Simulation summary

1. thallium silver sulfide (TlAgS2) [I-4m2]: DFT-r2SCAN net moment 0.00 μB per atom
2. Ba2Sb [P21/c]: r2SCAN+rVV10 net moment 0.00 μB per atom
3. Cu8Fe4Sc4Sn2O21 [P1]: r2SCAN+U (remark: the magnetic order is undecided) net moment 0.00 μB per atom
4. Fe-Ru-Ir compound FeRuIr [P3m1]: DFT-r2SCAN net moment 0.00 μB per atom
5. copper iridium oxide (CuIr2O6) [C2/m]: r2SCAN+U+rVV10 net moment 0.00 μB per atom
6. iron oxide (Fe11O16) [Cc]: r2SCAN+U net moment 0.52 μB per atom
7. ZnFeAl2Te6 [P2]: r2SCAN+rVV10 net moment 0.01 μB per atom
8. Hf3P2S3 [Cmcm]: r2SCAN+rVV10 net moment 0.00 μB per atom
9. indium chromium telluride (In2CrTe6) [P-3m1]: r2SCAN+rVV10 net moment 0.39 μB per atom
10. iron aluminum boride (FeAlB) [Pmma]: DFT-r2SCAN net moment 0.22 μB per atom
11. Sr3Nb2CS4 [P6_3/mmc]: DFT-r2SCAN net moment 0.00 μB per atom
12. indium germanide (In7Ge3) [P2_1/m]: DFT-r2SCAN net moment 0.00 μB per atom
13. cobalt iron selenide (CoFeSe3) [C2/m]: r2SCAN+rVV10 (remark: the magnetic order is undecided) net moment 0.26 μB per atom
14. zirconium molybdenum oxide (ZrMoO4) [I4_1/amd]: r2SCAN+U net moment 0.33 μB per atom
15. CaTa2Ni4 [I4/mmm]: DFT-r2SCAN net moment 0.00 μB per atom
16. kotulskite (palladium monotelluride): DFT-r2SCAN net moment 0.00 μB per atom
17. calcium platinum telluride (CaPtTe) [F-43m]: r2SCAN+rVV10 net moment 0.00 μB per atom
18. Sn(OH)Br [Pnma]: r2SCAN+rVV10 net moment 0.00 μB per atom
19. TiRu3O6 [R3]: r2SCAN+U net moment 0.00 μB per atom
20. lanthanum tin oxide (La2SnO5) [Pccn]: r2SCAN+rVV10 net moment 0.00 μB per atom
21. stannite Cu2ZnSiTe4 [I-42m]: r2SCAN+rVV10 net moment 0.00 μB per atom
22. tungstyl chloride [Pmc2_1]: r2SCAN+U+rVV10 net moment 0.00 μB per atom
23. gold gallium oxide (AuGa3O6) [P2_1/c]: DFT-r2SCAN net moment 0.00 μB per atom
24. Hf-Rh-In compound HfRh4In3 [I4/mmm]: DFT-r2SCAN net moment 0.00 μB per atom